Calculated properties

compound; symmetry; case; experimental value; method; result
Ba2OTe; P4/nmm, #129; -; -; r2SCAN+rVV10; bulk elastic modulus 41 GPa
Mo3B; Cmcm, #63; -; -; r2SCAN meta-GGA; ΔH_f -0.18 eV atom⁻¹
Fe9Sn; C2/m, #12; -; -; r2SCAN meta-GGA; "largest atom-resolved magnetic moment 2.84 μ_B; μ_0M_s 2.17 T; magnitude of the spin polarization at the Fermi level 47 %; energy by which FM order is favored over the best competing order 60 meV per magnetic atom"
Ga2GeO5; P2_1/c, #14; spin polarization neglected; Ga2GeO5 (Pnnm): density = 4.98 g/cm³; r2SCAN meta-GGA; "density 5.74 g/cm³; cohesive energy 4.94 eV atom⁻¹"
NaBaInTeO6; P-6c2; -; -; r2SCAN meta-GGA; magnetic moment 0.00 μB per atom
ZnBe5N4; R3m, #160; -; -; r2SCAN meta-GGA; magnetic moment 0.00 μB per atom
Fe4N; P-4m2, #115; -; -; r2SCAN meta-GGA; magnetization μ_0M (r2SCAN) 0.00 T
HoNiPb5; I4/mcm, #140; -; -; r2SCAN meta-GGA; V/N 26.2 Å3/atom
SrTi3Ag5; Pmma, #51; -; -; r2SCAN meta-GGA; V/N 20.2 Å3/atom
CsBi5Fe6O17; C2, #5; -; -; r2SCAN+rVV10; "μ₀M (noncollinearity allowed) 0.00 T; stabilisation of the most favourable collinear or non-collinear magnetic structure with respect to FM 329 meV per magnetic atom"
V2AgAl; P4/nmm, #129; -; -; r2SCAN meta-GGA; "density 6.50 g/cm³; cohesive energy 4.15 eV atom⁻¹; Fermi-level density of states 0.31 per eV per atom"
PbCuO2; P-3m1, #164; -; -; r2SCAN+U+rVV10; "G-modulus 21 GPa; modulus of elasticity in tension 51 GPa"
Cr2NbN2; P-3, #147; -; -; r2SCAN+rVV10; "G-modulus 105 GPa; modulus of elasticity in tension 259 GPa"
NbVS3; P-1; -; -; r2SCAN+rVV10; ΔH_f -1.34 eV atom⁻¹
Sr2IrO5; P2_1/c, #14; -; -; r2SCAN meta-GGA; "G-modulus 51 GPa; modulus of elasticity in tension 130 GPa"
Y2Re2O7; Fd-3m; -; -; r2SCAN meta-GGA; V/N 12.2 Å3/atom